Computed values

compound, space group, system, functional, remark, result
tetragonal ordered MnGe₀.₅Sn₀.₅, P4/mmm, -, DFT (PBEsol), not the ground state, E_f 0.14 eV atom⁻¹
LiSeO2F, P21/m, -, HSE06 hybrid DFT, -, mean distance d_avg of the 7 nearest atoms from the Li site 2.419 Å
Ni3Co, P63/mmc, -1.2% biaxial strain in the (0001) plane, DFT (PBEsol), -, V/N 10.2 Å³/atom
orthorhombic Ti₃TaC₂Ge₂, Pmm2, +1.6% uniaxial strain along [001], DFT (PBEsol), "doubtful: the average over energy may be far from the value at the Fermi level itself, and can even change the other way", density of states within about 0.2 eV of the Fermi energy 0.588 states/eV per atom
rhombohedral GaCr₂VO₆, R3, -, r2SCAN meta-GGA, not the ground state, E_f -2.38 eV atom⁻¹
Au2GeSe3, Cmc21, -1.5% biaxial strain in the (100) plane, r²SCAN+D3(BJ), -, electron band mass 0.35 mₑ
triclinic Al₅Ir₂NiCo₂, P1, P1 order, MACE-MPA-0 (machine-learned potential), -, K_0 205 GPa
tetragonal NbHfSr₂O₆, P4/mmm, -, DFT-LDA, -, calculated band gap 0.00 eV
tetragonal Ru₄Ti₃, I4/mmm, -, LDA (VWN), -, density of states within about 0.2 eV of the Fermi energy 1.103 states/eV per atom
tetragonal Ni₄Ta₃, I4/mmm, "+1.6% biaxial strain in the (110) plane, other dimensions held", r2SCAN meta-GGA, -, density of states within about 0.2 eV of the Fermi energy 0.469 states/eV per atom; strain energy per atom 11.44 meV per atom; half-trace of the in-plane stress tensor (compression negative) 7.995 GPa
C5H5NTe3, P-1, -, HISS, -, calculated band gap 0.94 eV
orthorhombic TaAsTe, Immm, -, HSE06 hybrid DFT, -, density of states within about 0.2 eV of the Fermi energy 0.331 states/eV per atom
tetragonal FeV₇, I4/mmm, -, DFT (PBEsol), without LO-TO splitting, highest optical phonon frequency at Γ 310 cm^-1
orthorhombic V₂CrCN₂, Fmmm, +1% biaxial strain in the (001) plane, HSE06 hybrid DFT, -, calculated band gap 0.00 eV
monoclinic AuAgSr₂O₄, C2/m, -, SevenNet-l3i5 (machine-learned potential), -, G_VRH 29.47 GPa; aggregate Young's modulus Y (VRH) 78.07 GPa; ν (Hill average) 0.325; v_L (polycrystal) 4.050 km/s; polycrystalline shear wave velocity 2.063 km/s; elastic Debye temperature θ_D 271.4 K
SnHfSe4, P-42c, -, HSE06 hybrid DFT, -, calculated lowest direct bandgap 1.264 eV
orthorhombic MoNb, Cmmm, -, DFT (PBEsol), -, density of states within about 0.2 eV of the Fermi energy 0.601 states/eV per atom; mean carrier speed at the Fermi energy 7.851 10⁵ m/s
tetragonal Ag₃Ba₂YO₆, P4/mmm, -, r2SCAN meta-GGA, -, crystal density 6.360 g/cm³; mean distance to the closest neighbouring atom 2.220 Å; unit-cell parameter a 4.064 Å; length of lattice vector c 12.38 Å; average distance from the Ag site to its first coordination shell 2.040 Å
delafossite PdCoO2, R-3m, +2% uniaxial strain along [0001], MACE-MPA-0 (machine-learned potential), -, V/N 11.1 Å³/atom
rhombohedral Ga₂Hf₂C, R3̄m, -, r2SCAN meta-GGA, -, V/N 17.3 Å³/atom
monoclinic WNbGe₂Si₂, C2/m, +1.6% biaxial strain in the (001) plane, DFT-LDA, -, V/N 14.8 Å³/atom
CsCl-type SrTe, -, at 3 GPa, r2SCAN meta-GGA, -, hole conductivity effective mass (directional harmonic mean) 0.259 mₑ; optical transition energy (median) 4.884 eV
rhombohedral Hg₂CdMgS₄, R3m, -, PET-MAD-S 1.6+D3(BJ) (machine-learned potential), -, elastic stiffness coefficient c44 11.86 GPa; ν (Hill average) 0.393; v_L (polycrystal) 3.703 km/s; polycrystalline shear wave velocity 1.554 km/s; elastic Debye temperature θ_D 179.8 K
TaWN2, P-3m1, on the lattice of TaNbN2, r2SCAN meta-GGA, -, mean distance to the closest neighbouring atom 2.230 Å; mean distance d_avg of the 6 nearest atoms from the W site 2.219 Å